DFT results

When interstitial Ti in amorphous Ta50Si20N30 (optimized from starting points in the largest free-volume pockets, avg. over sites) is calculated with PBEsol on r²SCAN geometries (remark: the same calculation in r2SCAN missed its lab check; a learned potential made the glass; an estimate, as the glass settled further at some sites; other atoms move most in some hops; single hops understate the barrier to diffusion), the saddle-point energy of the lowest-barrier hop relative to bulk Ti is 0.92 eV. We ran PBEsol on r²SCAN geometries on interstitial Ta in amorphous Ta36Si14N50 (optimized from starting points in the largest free-volume pockets, avg. over sites) (remark: the same calculation in r2SCAN missed its lab check; a learned potential made the glass; an estimate, as the glass settled further at some sites; the glass settled further at some sites; other atoms move most in some hops; single hops understate the barrier to diffusion) and found that its saddle-point energy of the lowest-barrier hop relative to bulk Ta is 1.35 eV. When interstitial Sn in amorphous Ti37Al27C36 (optimized from starting points in the largest free-volume pockets, avg. over sites) is calculated with PBEsol on r²SCAN geometries (remark: the same calculation in r2SCAN missed its lab check; a learned potential made the glass; other atoms move most in some hops; an estimate, as the glass settled further at some sites; some hops don't start from their lowest state; single hops understate the barrier to diffusion), the saddle-point energy of the lowest-barrier hop relative to bulk Sn is 2.46 eV.